- HgZnSSe (R3m), (0001)-plane biaxial strain: -1.5%: DFT-LDA lowest optical phonon at the zone centre (negative if imaginary) 30.72 cm⁻¹
- C30H10F6N2O4S2 (P21/c), at 2 GPa: MACE-MPA-0+D3(BJ) (machine-learned potential) lowest optical phonon at the zone centre (negative if imaginary) 37.60 cm⁻¹
- Y2PtPd3 (R-3m): GGA-PBEsol lowest optical phonon at the zone centre (negative if imaginary) 15.67 cm⁻¹
- ZrPt7 (I4/mmm): MACE-MPA-0 (machine-learned potential) lowest optical phonon at the zone centre (negative if imaginary) 73.00 cm⁻¹
- CaYB2O6 (R-3): SevenNet-0 (machine-learned potential) lowest optical phonon at the zone centre (negative if imaginary) 117.3 cm⁻¹
- Zr4N2O5 (I4cm), +1% biaxial strain in the (110) plane: r²SCAN lowest optical phonon at the zone centre (negative if imaginary) 117.7 cm⁻¹, mean electronic relative permittivity 5.983, long-wavelength refractive index (mean over directions) 2.446
- Fr2SnH6 (P-3m1): GGA-PBEsol lowest optical phonon at the zone centre (negative if imaginary) 45.76 cm⁻¹
- Ti3SiO (Pm-3m): GGA-PBEsol lowest optical phonon at the zone centre (negative if imaginary) 155.7 cm⁻¹
- BaZrIrAl (F-43m): GGA-PBEsol lowest optical phonon at the zone centre (negative if imaginary) 97.63 cm⁻¹
- carbon disulfide (Pnma), at 1 GPa: HSE06+D3 lowest optical phonon at the zone centre (negative if imaginary) 28.47 cm⁻¹
- Ta3BC3 (Imm2): PET-OMat-S (machine-learned potential) lowest optical phonon at the zone centre (negative if imaginary) 72.77 cm⁻¹
- Hf4Si2CP (P-3m1): SevenNet-0 (machine-learned potential) lowest optical phonon at the zone centre (negative if imaginary) 64.80 cm⁻¹